At the PET-OMAD-S (machine-learned potential) level, Sn2Si3C4Ge (R3m) (at 6 GPa) shows a lowest q = 0 optical phonon frequency ν_opt (minus sign if imaginary) of 64.46 cm^-1. According to MACE-MPA-0 (machine-learned potential), tetragonal Cs4CuO2RbS (P4/mmm, tetragonal) has a lowest q = 0 optical phonon frequency ν_opt (minus sign if imaginary) of 18.30 cm^-1.